First-principles data

According to DFT (r2SCAN), monoclinic Ag$_{4}$HgSi$_{2}$S$_{7}$ [Cc] (remark: signs depend on the cell's orientation) has a d11 coefficient of -1.7 pC/N, a d12 coefficient of -5.8 pC/N, a d13 coefficient of 5.4 pC/N, a d15 coefficient of 11.8 pC/N, a d24 coefficient of -17.0 pC/N and a d26 coefficient of -31.8 pC/N.